Simulation summary

We ran DD-r²SCAN on the C–Y complex (C_N–Y_Al) in 2H-AlN (lowest formation energy configuration for each q) (remark: not checked against measurements) and found that its lowest principal elastic dipole moment at charge +3 and E_F = E_v (positive sign: defect expands the lattice) is 16.4 eV, its intermediate principal value of the elastic dipole tensor (positive = expansive) for charge state +3, Fermi level at the VBM is 19.4 eV and its P_max(q = +3, E_F = E_VBM), largest eigenvalue of the elastic dipole tensor (positive = expansion) is 38.5 eV. We ran HSE06 on interstitial Ag in rutile GeO2 in P42/mnm (in the lowest form on its migration path) (remark: a rival form or path lies close; not checked against measurements) and found that its lowest principal elastic dipole moment at charge +1 and E_F = E_v (positive sign: defect expands the lattice) is 17.2 eV, its intermediate principal value of the elastic dipole tensor (positive = expansive) for charge state +1, Fermi level at the VBM is 35.7 eV and its P_max(q = +1, E_F = E_VBM), largest eigenvalue of the elastic dipole tensor (positive = expansion) is 35.7 eV. We ran DD-r²SCAN on the Cl–Sc complex (Cl_C–Sc_Si) in 4H-SiC (lowest formation energy configuration for each q) (remark: not checked against measurements) and found that its lowest principal elastic dipole moment at charge +2 and E_F = E_v (positive sign: defect expands the lattice) is 7.2 eV, its intermediate principal value of the elastic dipole tensor (positive = expansive) for charge state +2, Fermi level at the VBM is 37.1 eV and its P_max(q = +2, E_F = E_VBM), largest eigenvalue of the elastic dipole tensor (positive = expansion) is 37.1 eV. We ran DD-r²SCAN on a Ta interstitial (Ta_i) in monoclinic HfO2 in No. 14 (lowest formation energy configuration for each q) (remark: not checked against measurements) and found that its lowest principal elastic dipole moment at charge -1 and E_F = E_v (positive sign: defect expands the lattice) is 6.3 eV, its intermediate principal value of the elastic dipole tensor (positive = expansive) for charge state -1, Fermi level at the VBM is 17.2 eV and its P_max(q = -1, E_F = E_VBM), largest eigenvalue of the elastic dipole tensor (positive = expansion) is 33.1 eV. When the La–Y complex (La_Hf–Y_Zr) in ordered Hf0.5Zr0.5O2 in No. 7 (ordered alloy, ground-state structure in each charge state) is calculated with DD-r²SCAN (remark: the pair may not be bound; not checked against measurements), the lowest principal elastic dipole moment at charge -2 and E_F = E_v (positive sign: defect expands the lattice) is 24.0 eV, the intermediate principal value of the elastic dipole tensor (positive = expansive) for charge state -2, Fermi level at the VBM is 30.3 eV and the P_max(q = -2, E_F = E_VBM), largest eigenvalue of the elastic dipole tensor (positive = expansion) is 41.0 eV. When the Na–S complex (Na_Zn–S_O) in B4 ZnO (lowest formation energy configuration for each q) is calculated with r2SCAN (remark: not checked against measurements), the lowest principal elastic dipole moment at charge +1 and E_F = E_v (positive sign: defect expands the lattice) is 10.9 eV, the intermediate principal value of the elastic dipole tensor (positive = expansive) for charge state +1, Fermi level at the VBM is 17.8 eV and the P_max(q = +1, E_F = E_VBM), largest eigenvalue of the elastic dipole tensor (positive = expansion) is 20.5 eV. We ran r2SCAN on the O–Sn complex (O_N–Sn_Ga) in wurtzite GaN in No. 186 (lowest formation energy configuration for each q) (remark: the pair may not be bound; not checked against measurements) and found that its lowest principal elastic dipole moment at charge +2 and E_F = E_v (positive sign: defect expands the lattice) is 6.3 eV, its intermediate principal value of the elastic dipole tensor (positive = expansive) for charge state +2, Fermi level at the VBM is 13.0 eV and its P_max(q = +2, E_F = E_VBM), largest eigenvalue of the elastic dipole tensor (positive = expansion) is 13.4 eV. When the Ge–Si complex (Ge_Zr–Si_Zr) in monoclinic ZrO2 (lowest formation energy configuration for each q) is calculated with r2SCAN (remark: not checked against measurements), the lowest eigenvalue of the elastic dipole tensor in charge state 0 (positive for lattice expansion) is -18.4 eV, the second-largest principal component of the elastic dipole tensor for charge state 0 (positive if the defect expands the lattice) is -4.3 eV and the largest eigenvalue of the defect force-dipole tensor at charge 0 (positive when the defect expands the lattice) is 3.2 eV. When a Tc atom occupying a Sn lattice site (Tc_Sn) in cassiterite (SnO2) (lowest formation energy configuration for each q) is calculated with r2SCAN (remark: the supercell may bias an open shell's anisotropy; not checked against measurements), the lowest eigenvalue of the elastic dipole tensor in charge state 0 (positive for lattice expansion) is -3.4 eV, the second-largest principal component of the elastic dipole tensor for charge state 0 (positive if the defect expands the lattice) is -3.4 eV and the largest eigenvalue of the defect force-dipole tensor at charge 0 (positive when the defect expands the lattice) is -3.0 eV. We ran r2SCAN on the B–Sc complex (B_Mg–Sc_Mg) in periclase (MgO) (lowest formation energy configuration for each q) (remark: not checked against measurements) and found that its lowest eigenvalue of the elastic dipole tensor in charge state 0 (positive for lattice expansion) is 0.9 eV, its second-largest principal component of the elastic dipole tensor for charge state 0 (positive if the defect expands the lattice) is 11.8 eV and its largest eigenvalue of the defect force-dipole tensor at charge 0 (positive when the defect expands the lattice) is 20.5 eV. When N on O's site next to S on O's site in α-quartz SiO2 in P3221 (in its lowest form at each charge) is calculated with DD-r²SCAN (remark: not checked against measurements), the lowest principal elastic dipole moment at charge -1 and E_F = E_v (positive sign: defect expands the lattice) is 2.2 eV, the intermediate principal value of the elastic dipole tensor (positive = expansive) for charge state -1, Fermi level at the VBM is 4.4 eV and the P_max(q = -1, E_F = E_VBM), largest eigenvalue of the elastic dipole tensor (positive = expansion) is 10.3 eV. When the Cl–Zn complex (Cl_O–Zn_Ga) in beta-Ga2O3 (lowest formation energy configuration for each q) is calculated with DD-r²SCAN (remark: not checked against measurements), the lowest principal elastic dipole moment at charge +2 and E_F = E_v (positive sign: defect expands the lattice) is 6.7 eV, the intermediate principal value of the elastic dipole tensor (positive = expansive) for charge state +2, Fermi level at the VBM is 18.4 eV and the P_max(q = +2, E_F = E_VBM), largest eigenvalue of the elastic dipole tensor (positive = expansion) is 22.3 eV.